{"formula": "gallium(III) nitride", "case": "Be–In complex (Be_Ga–In_Ga), charge 0, spin 1/2, about C1 symmetry, nucleus: Ga with 4 N at 1.93 to 1.96 Å, 1.94 Å from the atom with the most spin", "xc": "r2SCAN on HSE06 geometries", "remark": "the isotropic part lacks core polarization; in a test radical the isotropic part was over 25% off the all-electron value", "isotropic ⁶⁹Ga hyperfine coupling a [MHz]": -96.3, "axial ⁶⁹Ga hyperfine coupling b (A∥ = a + 2b) [MHz]": -0.41}
{"formula": "diffusion of the Ti vacancy along the Σ13 (510)[001] symmetric tilt grain boundary in rock-salt TiN", "xc": "r2SCAN meta-GGA", "remark": "not checked against measurements", "segregation energy from the same defect in bulk TiN (negative if bound) [eV]": -0.50}
{"formula": "a Si vacancy near the interface of SiO2 on 4H-SiC(1-100)", "case": "3.8 Å into the 4H-SiC from interface 2, at a site bonded to 4 C", "xc": "HSE06 hybrid DFT", "remark": "one site in one model; this method missed its lab check", "isotropic C-13 hyperfine coupling of the atom with the most spin (charge state -1) [MHz]": 39.5}
{"formula": "the reaction Ni(dmap)2* → Ni(CH3N(CH3)CH2C(CH3)O)(dmap)* + H* on Ni/Si-terminated NiSi(010) (axes b < a < c)", "case": "dmap: 1-dimethylamino-2-propoxide", "xc": "harmonic transition-state theory on RPBE//rev-vdW-DF2", "remark": "a much lower path may exist; may include a sideways shift of the top layer, which this method favours", "log10 of the forward rate constant in s⁻¹ (200 °C)": 0.8, "log10 of the forward rate constant in s⁻¹ (300 °C)": 3.0, "log10 of the forward rate constant in s⁻¹ (400 °C)": 4.6, "log10 of the backward rate constant in s⁻¹ (300 °C, per site at unit coverages)": 1.1, "log10 of the reaction probability per collision from the gas (300 °C)": -1.2}
{"formula": "gaseous ZnH(OEt)", "case": "name: ethoxohydridozinc", "xc": "binary-encounter-Bethe (BEB) theory on G0W0 levels//ωB97X-D3(BJ)", "remark": "not checked against measurements", "total electron-impact ionization cross section at 10 eV [Å²]": 0.0170, "total electron-impact ionization cross section at 12 eV [Å²]": 0.356, "total electron-impact ionization cross section at 15 eV [Å²]": 1.35, "total electron-impact ionization cross section at 20 eV [Å²]": 3.52, "total electron-impact ionization cross section at 30 eV [Å²]": 6.85, "total electron-impact ionization cross section at 50 eV [Å²]": 9.86}
{"formula": "mixed Cl/F-terminated Si(100)-(2×1) made by exchanging 3.4 Cl per nm² for F on dimers fully capped with one Cl per dimer atom", "case": "one impact of a neutral 25 eV Ar atom, impinging normally, impact parameters 1.55 Å (F, 1.5 Å above the top) and 1.89 Å (Si, at the top), slab 0 K, depth below the host's uppermost atom, negative if above", "xc": "r2SCAN molecular dynamics", "remark": "one trajectory, not a mean", "kinetic energy of the slab (at 38.6 fs) [eV]": 3.91, "kinetic energy of the slab (at 45.5 fs) [eV]": 3.60, "kinetic energy of the slab (at 65 fs) [eV]": 5.90, "kinetic energy of the slab (at 84.9 fs) [eV]": 9.64, "kinetic energy of the slab (at 251.6 fs) [eV]": 7.54, "kinetic energy of the slab (at 374.5 fs) [eV]": 9.69}
{"formula": "F/Rh(111) with 24.1 F atoms nm⁻² adsorbed on the originally clean surface", "case": "lateral cell area of 0.75 nm²", "xc": "r2SCAN+rVV10", "remark": "a rebuilt layer, which a real surface needn't reach; from a provisional projection; r2SCAN+rVV10's magnetism here may be an artefact", "mean ICOHP of the intact back bonds to Rh before the modification (surface Rh bonded to 1 F of the added atoms) [eV]": -1.25, "mean ICOHP of the intact back bonds to Rh after the modification (surface Rh bonded to 1 F of the added atoms) [eV]": -1.29}
{"formula": "titanium disilicide", "sg": "Cmcm", "case": "one P atom captured by the Si monovacancy, lowest-energy Si site", "xc": "r2SCAN+rVV10 on rescaled r2SCAN geometries", "remark": "not checked against measurements; the lowest interstitial has a host atom off its site, which may take a high barrier to reach; in the undisturbed crystal it would dissolve less, bind to vacancies more strongly and perhaps move faster", "log10 of the vacancies per host atom needed to trap half of the P (100 °C)": -72.3, "log10 of the vacancies per host atom needed to trap half of the P (400 °C)": -40.0, "log10 of the vacancies per host atom needed to trap half of the P (800 °C)": -25.0}
{"formula": "amorphous InZnO_x (In/Zn = 2/1)", "case": "O atom (bonded to 2 In and 2 Zn; 3.30 Å from the defect) at an O vacancy (charge 0; the missing O was bonded to 3 In; nearest metals In at 1.3 Å, In at 1.7 Å, In at 3.4 Å, Zn at 3.5 Å and In at 3.5 Å)", "xc": "HSE06 on r2SCAN geometries", "remark": "such values missed their lab check; a learned potential made the glass; the structure isn't a minimum in HSE06; it may ionize in a larger cell; includes a lasting rearrangement of the glass", "quadrupole coupling C_Q of ¹⁷O [MHz]": -2.42}
{"formula": "amorphous InGaZnO4 with 6.9 OH/nm²", "case": "band of the O-H stretch of weakly hydrogen-bonded OH bonded to Ga and In (one mode per cell) at the reacting site after the step O-H* + Si(OEt)4 → O-Si(OEt)3* + EtOH, lateral cell size 1.2 nm²", "xc": "rev-vdW-DF2", "remark": "not checked against measurements; one small patch, and a learned potential made the glass; the product may have lower forms", "infrared intensity (per cell, field normal to the surface) [km/mol]": 22}
{"formula": "gaseous TeO2Br", "case": "name: bromodioxotellurium", "xc": "binary-encounter-Bethe (BEB) theory on G0W0 levels//ωB97X-D3(BJ)", "remark": "not checked against measurements", "electron-impact ionization rate coefficient (Maxwellian electrons, kT = 2 eV) [m³/s]": 2e-16, "electron-impact ionization rate coefficient (Maxwellian electrons, kT = 3 eV) [m³/s]": 2e-15, "electron-impact ionization rate coefficient (Maxwellian electrons, kT = 5 eV) [m³/s]": 1.4e-14, "electron-impact ionization rate coefficient (Maxwellian electrons, kT = 10 eV) [m³/s]": 7.6e-14}
{"formula": "tetragonal germanium oxide", "case": "Ir replacing Ge (Ir_Ge), charge 0, spin 1/2, about D2h symmetry, nucleus: Ge with 6 O at 1.86 to 1.92 Å, 2.92 Å from the atom with the most spin, mean of 2 alike", "xc": "PBEsol on HSE06 geometries", "remark": "the isotropic part lacks core polarization", "isotropic ⁷³Ge hyperfine coupling a [MHz]": 3.18, "axial ⁷³Ge hyperfine coupling b (A∥ = a + 2b) [MHz]": -0.06}